First-principles data

compound; space group; case; lab value; method; remark; result
TiSSe; P3m1; sheet, 1 layer; -; LDA; -; energy of cleavage 0.31 J m⁻²
YSc3InN5; Imm2; (010) surface, 9.2 Å film; -; r2SCAN; -; electron affinity 2.77 eV
white tin (Sn); -; (1 1 0) surface, film thickness 6.3 Å; Sn (I41/amd): mean surface energy = 0.673 J/m² (at melting point, in vacuum, zero creep); LDA (VWN); doubtful: it includes the strain energy of another functional's geometry; surface energy σ 0.78 J m⁻²
SnSi2CGe2; #156; -; -; LDA; -; "a-axis lattice constant 3.761 Å; c lattice constant 9.250 Å; density 4.869 g/cc; mean distance to the closest neighbouring atom 2.171 Å; shortest interatomic contact 1.878 Å"
GaIn3P3Sb; #6; In_i[0] center, 32 atoms/cell; -; revTPSS; doubtful; "net spin magnetization integrated over the cell 0.330 μ_B; maximum local spin moment 0.036 μ_B"
fluorite-type CoSi2(1 1 1) slab; #225; film thickness 6.1 Å; -; vdW-DF-cx; -; theoretical band gap 0.00 eV
ZnSnTe2; #6; Ag_Sn center, Ag doping level: 25%; -; PBE; -; theoretical E_gap (HOMO-LUMO) 0.000 eV
rock-salt ZnO; Fm-3m; (110) surface, 7.5 Å film; ZnO (phase not stated): work function = 4.4 eV (powder, before Cs deposition); PBEsol; -; vacuum work function 5.01 eV